titanium silicide (Ti₅Si₃) (space group No. 193), Au diffusion via vacancies, replacing titanium, with a titanium-site vacancy as its partner by r²SCAN (remark: this method missed its lab check) → activation energy of diffusion at a fixed vacancy concentration 2.46 eV
tantalum nitride (TaN) (space group No. 187), Ag diffusion via vacancies, replacing nitrogen, with a nitrogen-site vacancy as its partner by optB86b-vdW on r2SCAN geometries (remark: the same calculation in r2SCAN missed its lab check; may not be converged with the cell's size; an upper bound) → activation energy of diffusion at a fixed vacancy concentration 2.56 eV
Ti-Al compound TiAl₃ (space group No. 139), Pd diffusion via vacancies, replacing aluminum, with an aluminum-site vacancy as its partner by PBEsol on r2SCAN geometries (remark: the same calculation in r2SCAN missed its lab check) → activation energy of diffusion at a fixed vacancy concentration 0.99 eV
hafnium nitride (HfN) (space group No. 225), Li diffusion via vacancies, replacing hafnium, with a hafnium-site vacancy as its partner by PBEsol on r2SCAN geometries (remark: the same calculation in r2SCAN missed its lab check) → activation energy of diffusion at a fixed vacancy concentration 3.76 eV
NiSi (space group Pnma), W migration by the vacancy mechanism, on Ni's site, paired with a vacancy of Ni, axes b < a < c by optB86b-vdW on r2SCAN geometries (remark: the same calculation in r2SCAN missed its lab check) → activation energy of diffusion at a fixed vacancy concentration 1.98 eV
CoSi2 (space group Fm-3m), Cu migration by the vacancy mechanism, on Si's site, paired with a vacancy of Si by optB86b-vdW on r2SCAN geometries (remark: the same calculation in r2SCAN missed its lab check; a structure wasn't relaxed in its final electronic state) → activation energy of diffusion at a fixed vacancy concentration 1.24 eV
Cu-Al compound CuAl₂ (space group No. 140), Fe diffusion via vacancies, replacing aluminum, with an aluminum-site vacancy as its partner by optB86b-vdW on r2SCAN geometries (remark: the same calculation in r2SCAN missed its lab check; an upper bound; a lower path may be missing) → activation energy of diffusion at a fixed vacancy concentration 0.68 eV
NbC (space group Fm-3m), Cu migration by the vacancy mechanism, on C's site, paired with a vacancy of C by r²SCAN (remark: this method missed its lab check) → activation energy of diffusion at a fixed vacancy concentration 2.69 eV